Simulation summary

Cs2HgF4 in I4/mmm by DFT (r2SCAN) → field gradient Vzz (Cs) -3.22 ×10²¹ V/m², field gradient's asymmetry (Cs) 0.00, quadrupole coupling size (Cs) 0.267 MHz, highest NQR line (Cs) 0.057 MHz
AlLi₅Si₂O₈ in C2, monoclinic by DFT (r2SCAN) → field gradient Vzz (Al) 1.16 ×10²¹ V/m², field gradient's asymmetry (Al) 0.22, quadrupole coupling size (Al) 4.11 MHz, highest NQR line (Al) 1.22 MHz, field gradient Vzz (Si) -3.76 ×10²¹ V/m², field gradient's asymmetry (Si) 0.63
Sr₂SiSe₂S₂ in P2₁/m, monoclinic by r2SCAN+rVV10 → field gradient Vzz (Si) 0.94 ×10²¹ V/m², field gradient's asymmetry (Si) 0.48, field gradient Vzz (S) 9.14 ×10²¹ V/m², field gradient's asymmetry (S) 0.07, quadrupole coupling size (S) 15.3 MHz, highest NQR line (S) 7.68 MHz
Sc4Pt3Cu in Pm by DFT (r2SCAN) → field gradient Vzz (Cu) -4.96 ×10²¹ V/m², field gradient's asymmetry (Cu) 0.39, quadrupole coupling size (Cu) 26.4 MHz, highest NQR line (Cu) 13.5 MHz